Calculated properties

harmonic phonons in HSE06 (as a correction to r2SCAN's) predicts that TiSc₂O₅ (#36) has a root-mean-square displacement of O along one axis at 298 K by HSE06 of 0.078 Å and a mean frequency of O's phonons by HSE06 of 441 cm⁻¹.